Computed values

When orthorhombic Mg2SiSe4 (Pnma) is calculated with r²SCAN, the elastic constant C11 is 77.8 GPa, the elastic constant C12 is 32.9 GPa, the elastic constant C13 is 26.6 GPa, the elastic constant C22 is 76.1 GPa, the elastic constant C23 is 26.4 GPa and the elastic constant C33 is 122 GPa.
We ran r²SCAN on Sr2AgGa4Ge3 (P-4m2) and found that its electric field gradient Vzz at Sr is -1.28 ×10²¹ V/m², its EFG asymmetry parameter η at the Sr site is 0.85, its unsigned quadrupole coupling constant (QCC) of Sr is 9.43 MHz, its highest nuclear quadrupole resonance frequency of strontium is 1.48 MHz, its electric field gradient Vzz at Ag is -6.55 ×10²¹ V/m² and its EFG asymmetry parameter η at the Ag site is 0.00.